{"compound": "β-AgVO3", "space_group": "Cm", "system": "Ag vacancy, site 2a at 0.3 0 0.91", "method": "r²SCAN with HSE06 band edges", "remark": "further charges may be stable", "ZPL of the conduction-band-to-defect transition (initial charge state 0) [eV]": 2.30, "reorganization energy for electron capture by the q = 0 defect [eV]": 0.44, "mean phonon energy Eph for capture of an electron by the 0 charge state [meV]": 63, "lower limit of the Huang-Rhys parameter for electron capture at q = 0": 6.9, "classical NMP barrier (e⁻ capture, initial charge state 0) [eV]": 1.97, "emission peak energy for radiative electron capture in charge state 0 [eV]": 1.86}